Simulation summary

When a neutral interstitial hydrogen atom (H_i) in YHfSb in P4/nmm, no. 129 (24 atoms/cell) is calculated with hybrid DFT (HSE06), the density of states within about 0.4 eV of the Fermi energy is 0.562 states/eV per atom.
When Ta substituting for Zn in InGaZnO4 in R3m (1 in 4) is calculated with DFT-PBEsol (remark: doubtful), the ΔE_sub is 0.45 eV.
When Mg3BN3 in P4/mmm, no. 123 is calculated with hybrid DFT (HSE06), the calculated minimum direct band gap is 1.564 eV.
We ran DFT (r2SCAN) on the (110) surface of SnCoGe in F-43m (14.5 Å film) and found that its work function φ is 4.62 eV.